Simulation summary

Compound	Space group	System	Theory	Mean electron effective mass [m_e]
MgCaP₂Se₆	No. 146	2D sheet, 3 layers	MGGAC	0.47